Simulation summary

Q: What does HSE06+D3 give for BiSb₅Se₉ (space group Cm, No. 8)?
A: The formation energy referenced to the R-3m phases of Bi₂Se₃ and Sb₂Se₃ is -0.730 meV/atom.